Computed values

S substituting for Te (3-fold site) in Sb4Te3 in R-3m (3.7% S) was studied in HSE06 (remark: doubtful), where its computed widest DOS gap near the Fermi level E_F equals 0.255 eV and its computed energy separation between the highest filled and lowest empty states equals 0.255 eV.
Within HSE06, the point defect Va_Ac⁰ in Ac2H4S in R-3m, #166 (simulation box of 49 atoms) is found to have a computed widest DOS gap near the Fermi level E_F of 1.375 eV, a computed energy separation between the highest filled and lowest empty states of 0.988 eV, a total magnetic moment per cell of 3 Bohr magnetons and a highest spin magnetic moment among all atomic sites of 0.044 Bohr magnetons.
Within HSE06, the point defect Sb_Pt (site 2 of 3) in platinum sulfide PtS in P4_2/m, #84 (site fraction 1/16) is found to have a computed widest DOS gap near the Fermi level E_F of 0.552 eV and a computed energy separation between the highest filled and lowest empty states of 0.000 eV. In experiments on undoped PtS (P42/mmc), the optical gap is 0.8 eV (298 K).
Within HSE06, CdHg2Zn2Te5 in P1 is found to have a computed widest DOS gap near the Fermi level E_F of 0.882 eV and a computed energy separation between the highest filled and lowest empty states of 0.882 eV.
The point defect Fe_Sn in Ag2BaSe3SnTe in P1, #1 (site fraction 1/4) was studied in HISS (remark: doubtful: the run may have ended in a false, metastable or unconverged electronic or spin state), where its computed widest DOS gap near the Fermi level E_F equals 0.895 eV, its total magnetic moment per cell equals 4 Bohr magnetons and its highest spin magnetic moment among all atomic sites equals 3.525 Bohr magnetons.
The point defect Va_O⁰ in GaLaOSe2 in Pca2_1, #29 (simulation box of 40 atoms) was studied in GW (G₀W₀@r2SCAN) (remark: doubtful), where its computed widest DOS gap near the Fermi level E_F equals 1.048 eV.
Within r2SCAN+D4, O substituting for N in Ga3AlN3P in R3m (1 in 12) (remark: doubtful) is found to have a computed widest DOS gap near the Fermi level E_F of 1.431 eV.
The point defect Va_F⁰ (next to 2 Li and 1 Mn) in lithium manganese fluoride Li2MnF5 in C2/c, #15 (simulation box of 32 atoms) was studied in AM05 (remark: doubtful), where its computed widest DOS gap near the Fermi level E_F equals 0.721 eV.